## Ti2Zr3Hf2N7 [C2/m, No. 12]
DFT-PBE results
remark: doubtful: it includes the strain energy of another functional's geometry
formation energy: -1.79 eV/atom

## TlGaPAs [R3m]
DFT-PBE results
formation energy: -0.03 eV/atom

## AlCo2Ta [P4/mmm, No. 123]
DFT-PBE results
remark: doubtful: it includes the strain energy of another functional's geometry
formation energy: -0.32 eV/atom

## Mg5Se4Te [I-4m2, No. 119]
DFT-PBE results
formation energy: -1.17 eV/atom

## Co2TaTi [P4/mmm, No. 123]
r2SCAN+rVV10 results
remark: doubtful: it includes the strain energy of another functional's geometry
formation energy: -0.18 eV/atom

## AuNaTe [P63/mmc, No. 194]
DFT-PBEsol results
formation energy: -0.49 eV/atom

## CdGeO2 [P4mm, No. 99]
rev-vdW-DF2 results
formation energy: -0.97 eV/atom

## Bi2Ca2Se5 [P-3m1, No. 164]
PET-OMat-S (machine-learned potential) results
remark: doubtful: it includes the strain energy of another functional's geometry
formation energy: -1.09 eV/atom

## Cu3Te2 [P4mm, No. 99]
PET-OMAD-S (machine-learned potential) results
formation energy: -0.01 eV/atom

## GaEuMg [Pnma, No. 62]
PBE+U results
formation energy: -0.34 eV/atom

## Mn6Li3O13 [C2/m, No. 12]
PBE+U results
formation energy: -1.81 eV/atom

## BiSbS2I2 [Pmn21, No. 31]
r2SCAN+rVV10 results
remark: doubtful: it includes the strain energy of another functional's geometry
formation energy: -0.60 eV/atom